Computed values

Task: estimate the rev-vdW-DF2 result for C2H4 adsorbed on Al/Cu-terminated θ-CuAl2(101).
Answer: minimum adsorbate–surface C–Al distance 2.03 Å, maximum C–H bond distance in the adsorbate 1.11 Å and C–C bond distance in the adsorbate 1.53 Å

Task: estimate the rev-vdW-DF2 result for CH3C(O)CHC(CH2)O on Al-terminated Ni2Al3(10-11).
Answer: minimum adsorbate–surface C–Al distance 2.04 Å, minimum adsorbate–surface O–Al distance 1.86 Å, max. C-C bond length (adsorbate) 1.52 Å and maximum C–O bond distance in the adsorbate 1.51 Å